Computed values

[DFT (PBEsol)] ScMnPd2 (#123): lowest optical phonon at the zone centre (negative if imaginary) = 124.6 cm⁻¹